Task: estimate the PBEsol result for HfSnSi2O8 (space group I-4m2) (-2% biaxial strain in the (110) plane).
Answer: total energy per atom referenced to zero strain 8.814 meV atom⁻¹ and half-trace of the in-plane stress tensor (compression negative) -6.672 GPa

Q: What does GFN1-xTB (tight binding) give for Al2PAs (space group R3m) (-1% biaxial strain in the (0001) plane)?
A: The total energy per atom referenced to zero strain is 1.970 meV atom⁻¹ and the half-trace of the in-plane stress tensor (compression negative) is -1.497 GPa.

Task: estimate the PBE result for SnSiGe2 (space group P3m1) (+1.5% uniaxial strain along [1-100]).
Answer: total energy per atom referenced to zero strain 1.688 meV atom⁻¹ and σ_uniaxial (tensile > 0) 1.387 GPa

Q: What does GFN1-xTB (tight binding) give for Co3NiSi8 (space group #12) (+3% biaxial strain in (100), no Poisson relaxation)?
A: The total energy per atom referenced to zero strain is 23.79 meV atom⁻¹ and the half-trace of the in-plane stress tensor (compression negative) is 8.148 GPa.

Q: What does rVV10 give for WRe3O12 (space group #25) (uniaxial strain ∥ [100]: +1.6%)?
A: The total energy per atom referenced to zero strain is 2.450 meV atom⁻¹ and the σ_uniaxial (tensile > 0) is 3.674 GPa.

Q: What does SevenNet-0 (machine-learned potential) give for Zr3HfO8 (space group #38) (uniaxial strain ∥ [100]: -2%)?
A: The total energy per atom referenced to zero strain is 2.869 meV atom⁻¹ and the σ_uniaxial (tensile > 0) is -3.981 GPa.

Q: What does PBEsol give for NaLiV2O6 (space group #15) (+1% isotropic strain within the (001) plane)?
A: The total energy per atom referenced to zero strain is 0.199 meV atom⁻¹ and the half-trace of the in-plane stress tensor (compression negative) is 0.533 GPa.

Q: What does r2SCAN give for Al (space group Fm-3m) (-1.2% biaxial strain in the (110) plane) (remark: doubtful: it includes the strain energy of another functional's geometry)?
A: The total energy per atom referenced to zero strain is 0.534 meV atom⁻¹.

Q: What does MACE-MPA-0 (machine-learned potential) give for RuIr (space group #123) (+0.75% isotropic strain within the (001) plane)?
A: The total energy per atom referenced to zero strain is 3.381 meV atom⁻¹ and the half-trace of the in-plane stress tensor (compression negative) is 5.001 GPa.

Q: What does PET-MAD-S 1.6 (machine-learned potential) give for Al4PAs3 (space group #25) (+2% isotropic strain within the (001) plane)?
A: The total energy per atom referenced to zero strain is 5.909 meV atom⁻¹ and the half-trace of the in-plane stress tensor (compression negative) is 2.088 GPa.

Q: What does LDA give for TiZrS4 (space group #164) (+2.4% biaxial strain in (0001), no Poisson relaxation)?
A: The total energy per atom referenced to zero strain is 11.85 meV atom⁻¹ and the half-trace of the in-plane stress tensor (compression negative) is 3.960 GPa.

Task: estimate the SevenNet-l3i5 (machine-learned potential) result for zincblende ZnS (uniaxial strain ∥ [110]: -2.4%).
Answer: total energy per atom referenced to zero strain 3.072 meV atom⁻¹ and σ_uniaxial (tensile > 0) -2.027 GPa